Task: estimate the PBEsol on HSE06 geometries result for the model's only Ge atom bonded to two Ge, one N and one O in the Ge in a stack of nitrogen-containing GeO₂ on the (001) surface of germanium (remark: atoms' shifts narrowly missed their lab check; one small model of the interface).
Answer: initial-state Ge 2p binding-energy shift (relative to the mean line inside the Ge) 0.24 eV